[RPBE//r2SCAN+rVV10] initially pristine α-quartz SiO2(0001) siloxane surface in which 2.8 oxygen atoms per nm² have each been exchanged for 2 Cl, cell area 1.44 nm² (remark: a rebuilt layer, which a real surface needn't reach): shift of the vacuum level from the unmodified surface, relative to the potential deep in the slab = 0.08 eV
[HSE06//r2SCAN+rVV10] surface-hydroxylated m-ZrO2(-111) having 4.5 bridging hydroxyls (OH) per nm² and then taking up 3.0 HF/nm², cell area 1.33 nm² (remark: a rebuilt layer, which a real surface needn't reach): shift of the vacuum level from the unmodified surface, relative to the potential deep in the slab = 0.62 eV